{"formula": "RaSnCl5F", "sg": "Cm", "xc": "GGA-PBEsol", "shear modulus (VRH average) [GPa]": 8.01, "Young's modulus (Voigt–Reuss–Hill average) [GPa]": 21.18, "maximum phonon frequency at Γ (simulation cell) [1/cm]": 472.6, "polycrystalline Poisson's ratio ν (Hill average)": 0.323, "isotropic aggregate V_P [km s⁻¹]": 2.686, "S-wave velocity of the polycrystalline material [km s⁻¹]": 1.375}
{"formula": "CrCoPt2", "sg": "P4/mmm, no. 123", "xc": "MACE-MPA-0 (machine-learned potential)", "ΔH_f [eV/atom]": -0.17}